Calculated properties

- MgLaGe (P4/nmm, No. 129): r2SCAN number of electrons in occupied 5d states per La atom 2.3, normalized first moment of the occupied La 5d projected density of states about E_F -2.11 eV, number of electrons in occupied 4f states per La atom 0.1, normalized first moment of the occupied La 4f projected density of states about E_F -1.71 eV, number of electrons in occupied 4s states per Ge atom 1.5, normalized first moment of the occupied Ge 4s projected density of states about E_F -8.81 eV
- K2AgCu2Cl6 (C2/m): r²SCAN+U+rVV10 number of electrons in occupied 3p states per K atom 6.0, normalized first moment of the occupied K 3p projected density of states about E_F -12.74 eV, number of electrons in occupied 4d states per Ag atom 9.7, normalized first moment of the occupied Ag 4d projected density of states about E_F -3.09 eV, number of electrons in occupied 3d states per Cu atom 9.7, normalized first moment of the occupied Cu 3d projected density of states about E_F -2.06 eV
- Ga4PdRu2 (I4/mmm, No. 139): r2SCAN number of electrons in occupied 4p states per Ga atom 2.0, normalized first moment of the occupied Ga 4p projected density of states about E_F -4.29 eV
- CoCa2Si (Fmm2, No. 42): r²SCAN+rVV10 number of electrons in occupied 3d states per Co atom 8.1, normalized first moment of the occupied Co 3d projected density of states about E_F -1.59 eV, number of electrons in occupied 3p states per Si atom 3.6, normalized first moment of the occupied Si 3p projected density of states about E_F -2.74 eV